DFT results

When WSi2P4 (space group P63/mmc) is calculated with r²SCAN+rVV10 with independent particles and HSE06's gap, where absorption reaches 1 per μm, the absorption onset (α = 1 μm⁻¹) is 1.10 eV. We ran r²SCAN with independent particles and G0W0's gap, where absorption reaches 1 per μm on Ca3SnH2 (space group Cmcm) and found that its absorption onset (α = 1 μm⁻¹) is 1.55 eV. We ran r²SCAN with independent particles and HSE06's gap, where absorption reaches 1 per μm on LiAlC (space group F-43m) (remark: by direct transitions alone, 2.86 eV above the indirect gap) and found that its absorption onset (α = 1 μm⁻¹) is 4.40 eV. When Cs2KLuF6 (space group Fm-3m) (gap: HSE06, wavelength: 589, thickness: 500) is calculated with r²SCAN with independent particles and HSE06's gap, where absorption reaches 1 per μm, the absorption onset (α = 1 μm⁻¹) is 8.78 eV. We ran r²SCAN with independent particles and rev-vdW-DF2's gap, where absorption reaches 1 per μm on GaTeI (space group Pna21) (gap: own, wavelength: 589, thickness: 500) (remark: by direct transitions alone, 0.17 eV above the indirect gap) and found that its absorption onset (α = 1 μm⁻¹) is 1.24 eV. When CsBrCl4 (space group P-1) is calculated with r²SCAN+rVV10 with independent particles and HSE06's gap, where absorption reaches 1 per μm (remark: by direct transitions alone, 0.11 eV above the indirect gap), the absorption onset (α = 1 μm⁻¹) is 3.75 eV. When K3Au3Sb2 (space group R-3m) is calculated with an independent-particle absorption spectrum (r²SCAN, shifted to HSE06's gap) (remark: by direct transitions alone, 0.09 eV above the indirect gap), the absorption onset (α = 1 μm⁻¹) is 1.56 eV. When Cs2PdBr4 (space group P4/mmm) is calculated with r²SCAN+rVV10 with independent particles and HSE06's gap, where absorption reaches 1 per μm, the absorption onset (α = 1 μm⁻¹) is 3.56 eV. We ran r²SCAN with independent particles and r²SCAN's gap, where absorption reaches 1 per μm on Ca(N3)2 (space group Ccce) (gap: own, wavelength: 589, thickness: 500) (remark: by direct transitions alone, 0.92 eV above the indirect gap) and found that its absorption onset (α = 1 μm⁻¹) is 4.34 eV. When γ-SnF2 is calculated with r²SCAN with independent particles and HSE06's gap, where absorption reaches 1 per μm (remark: by direct transitions alone, 0.70 eV above the indirect gap), the absorption onset (α = 1 μm⁻¹) is 4.91 eV. When orthorhombic Ca2Si is calculated with an independent-particle absorption spectrum (r²SCAN+rVV10, shifted to HSE06's gap), the absorption onset (α = 1 μm⁻¹) is 1.11 eV, the ε∞ (IPA) is 12.77, the spread of the absorption onset energy E_onset between polarisations is 0.50 eV and the calculated energy of the absorption threshold above the fundamental gap is 0.44 eV. We ran r²SCAN+rVV10 with independent particles and r²SCAN+rVV10's gap, where absorption reaches 1 per μm on Rb2AuF (space group I4/mcm) and found that its absorption onset (α = 1 μm⁻¹) is 1.52 eV. When monoclinic GeAs (space group C2/m) is calculated with r²SCAN with independent particles and optB86b-vdW's gap, where absorption reaches 1 per μm (remark: by direct transitions alone, 0.49 eV above the indirect gap), the absorption onset (α = 1 μm⁻¹) is 0.68 eV. When ZrNI (space group R-3m) is calculated with r²SCAN+D4 with independent particles and r²SCAN+D4's gap, where absorption reaches 1 per μm (remark: by direct transitions alone, 1.33 eV above the indirect gap), the absorption onset (α = 1 μm⁻¹) is 2.32 eV. We ran r²SCAN+rVV10 with independent particles and r²SCAN+rVV10's gap, where absorption reaches 1 per μm on CsPt2S3 (space group R-3m) (remark: by direct transitions alone, 0.07 eV above the indirect gap) and found that its absorption onset (α = 1 μm⁻¹) is 1.50 eV. When GeTeSe (space group I212121) is calculated with r²SCAN+rVV10 with independent particles and r²SCAN+rVV10's gap, where absorption reaches 1 per μm (remark: by direct transitions alone, 0.86 eV above the indirect gap), the absorption onset (α = 1 μm⁻¹) is 1.68 eV. When Na4BaAsP (space group R3m) is calculated with r²SCAN+rVV10 with independent particles and HSE06's gap, where absorption reaches 1 per μm (remark: by direct transitions alone, 0.05 eV above the indirect gap), the absorption onset (α = 1 μm⁻¹) is 1.47 eV. When SnS (space group Cmc21) is calculated with r²SCAN+rVV10 with independent particles and HSE06's gap, where absorption reaches 1 per μm, the absorption onset (α = 1 μm⁻¹) is 0.49 eV. We ran r²SCAN with independent particles and HSE06's gap, where absorption reaches 1 per μm on Na3Hg6Sn4F23 (space group P1) (remark: by direct transitions alone, 0.14 eV above the indirect gap) and found that its absorption onset (α = 1 μm⁻¹) is 3.37 eV. When ScAsP4 (space group P21/m) is calculated with r²SCAN with independent particles and G0W0's gap, where absorption reaches 1 per μm (remark: by direct transitions alone, 0.33 eV above the indirect gap), the absorption onset (α = 1 μm⁻¹) is 1.06 eV. When CdAs2O6 (space group P-31m) is calculated with r²SCAN with independent particles and HSE06's gap, where absorption reaches 1 per μm (remark: by direct transitions alone, 0.50 eV above the indirect gap), the absorption onset (α = 1 μm⁻¹) is 4.70 eV. We ran r²SCAN+rVV10 with independent particles and HSE06's gap, where absorption reaches 1 per μm on Ba(N3)Cl (space group P21/m) (gap: HSE06, wavelength: 589, thickness: 500) (remark: by direct transitions alone, 0.20 eV above the indirect gap) and found that its absorption onset (α = 1 μm⁻¹) is 5.54 eV. When HfZrO2Se2 (space group R3) is calculated with r²SCAN with independent particles and HSE06's gap, where absorption reaches 1 per μm (remark: by direct transitions alone, 0.49 eV above the indirect gap), the absorption onset (α = 1 μm⁻¹) is 3.58 eV. We ran r²SCAN+rVV10 with independent particles and HSE06's gap, where absorption reaches 1 per μm on Zn4SbBr5 (space group Pmm2) (remark: 1.88 eV above the gap) and found that its absorption onset (α = 1 μm⁻¹) is 3.09 eV. We ran r²SCAN+rVV10 with independent particles and HSE06's gap, where absorption reaches 1 per μm on LiCaP (space group P4/nmm) (remark: by direct transitions alone, 0.07 eV above the indirect gap) and found that its absorption onset (α = 1 μm⁻¹) is 1.85 eV. When KTlTe3 (space group Cc) (gap: own, wavelength: 2000, thickness: 500) is calculated with r²SCAN+rVV10 with independent particles and r²SCAN+rVV10's gap, where absorption reaches 1 per μm (remark: by direct transitions alone, 0.29 eV above the indirect gap), the absorption onset (α = 1 μm⁻¹) is 1.47 eV. When RbNaSe2 (space group P63/mmc) is calculated with r²SCAN+rVV10 with independent particles and HSE06's gap, where absorption reaches 1 per μm, the absorption onset (α = 1 μm⁻¹) is 1.54 eV. We ran r²SCAN with independent particles and r²SCAN's gap, where absorption reaches 1 per μm on BaMgSbH (space group P4/nmm) (remark: by direct transitions alone, 0.46 eV above the indirect gap) and found that its absorption onset (α = 1 μm⁻¹) is 1.74 eV. When Hg4SbF5 (space group C2) is calculated with r²SCAN+rVV10 with independent particles and HSE06's gap, where absorption reaches 1 per μm (remark: by direct transitions alone, 0.06 eV above the indirect gap), the absorption onset (α = 1 μm⁻¹) is 1.37 eV. When cubic perovskite CsCdF3 (space group Pm-3m) (gap: HSE06, wavelength: 589, thickness: 500) is calculated with r²SCAN with independent particles and HSE06's gap, where absorption reaches 1 per μm (remark: by direct transitions alone, 1.30 eV above the indirect gap), the absorption onset (α = 1 μm⁻¹) is 6.71 eV. When BaHgO2 (space group R-3m) is calculated with r²SCAN with independent particles and HSE06's gap, where absorption reaches 1 per μm (remark: by direct transitions alone, 0.11 eV above the indirect gap), the absorption onset (α = 1 μm⁻¹) is 4.09 eV.